Within r2SCAN meta-GGA, Y₂AsO [Pmmn, orthorhombic] is found to have a ΔR between polarizations at 555 nm of 11 points.